Crystal & Symmetry & Case & Theory & Remark & Result \\
\hline
monoclinic GaB₃N₂P₂ & Cm, monoclinic & - & PBE+D3(BJ) & - & electronic DOS in a window of about ±0.2 eV centered on the Fermi energy 0.151 states/eV per atom \\
cubic molybdenum & Im3̄m, cubic & under an applied pressure of 3 GPa & PW91+SOC & - & electronic DOS in a window of about ±0.2 eV centered on the Fermi energy 0.621 states/eV per atom; ⟨vF⟩ 7.945 10⁵ m/s \\
tetragonal ZrNbN₂ & P4/mmm, tetragonal & +3.6% biaxial strain parallel to (001), zero out-of-plane strain & DFT (PBE) & - & electronic DOS in a window of about ±0.2 eV centered on the Fermi energy 0.506 states/eV per atom; strain energy per atom 55.56 meV atom⁻¹; average in-plane stress (σxx + σyy)/2 (tensile > 0) 19.71 GPa \\
hexagonal Ru₅Pt₃ & P6̄m2, hexagonal & (0001) biaxial strain, ε = -1% & vdW-DF-C09 & - & electronic DOS in a window of about ±0.2 eV centered on the Fermi energy 1.091 states/eV per atom \\
Mn2P & P-62m & no spin & DFT (PBEsol) & doubtful: the average over energy may be far from the value at the Fermi level itself, and can even change the other way & electronic DOS in a window of about ±0.2 eV centered on the Fermi energy 1.060 states/eV per atom \\
CuZnSe2 & R3m & - & PBE+SOC & - & electronic DOS in a window of about ±0.2 eV centered on the Fermi energy 0.496 states/eV per atom; ⟨vF⟩ 4.310 10⁵ m/s \\
hexagonal Ni₆GaSn & P6̄m2, hexagonal & - & DFT (LDA) & doubtful & electronic DOS in a window of about ±0.2 eV centered on the Fermi energy 0.731 states/eV per atom \\
rhombohedral Zr₂CN & R3̄m, rhombohedral & - & DFT (PBEsol) & - & electronic DOS in a window of about ±0.2 eV centered on the Fermi energy 0.250 states/eV per atom; ⟨vF⟩ 8.198 10⁵ m/s \\